Computed values

At the HSE06 level, Fe on the Ga site in monoclinic indium gallium zinc oxide (InGaZnO₄) [P2/m] (Ga and Zn ordered in rows, charge 0, spin 5/2, about Cs symmetry, nucleus: O with 1 Fe at 1.89 Å, 2 Zn at 1.97 Å and 1 Ga at 2.17 Å, 1.89 Å from the atom with the most spin) shows a p-orbital spin population in the atom's PAW sphere of 0.139 electrons. At the r2SCAN on r2SCAN+rVV10 geometries level, an F atom (in F5W; bonded to W; accepting an H bond from O; one of 5 alike) of the adsorbed product of the step O-H* + WF6 → O-WF5* + HF on low-cristobalite SiO₂ (101) facet terminated by single silanols at 4.9/nm² (adsorbate coverage of 0.61 per nm²) (remark: the product may have lower forms) shows an atoms-in-molecules (AIM) charge on F in the ground state of -0.61 e and a spread of the F 1s initial-state shifts across like atoms (highest minus lowest) of 0.48 eV.